Calculated properties

Formula, Space group, Method, Result
MnGaIn, Amm2, DFT-PBEsol, net spin moment 0.56 Bohr magnetons per atom
Sr2Sb2Te, I4/mmm, SevenNet-0 (machine-learned potential), polycrystalline shear modulus in the Voigt-Reuss-Hill approximation 8.23 GPa; VRH Young's modulus 22.71 GPa; single-crystal elastic constant C11 61.67 GPa; single-crystal elastic constant C12 27.32 GPa; single-crystal elastic constant C13 15.74 GPa; single-crystal elastic constant C33 48.51 GPa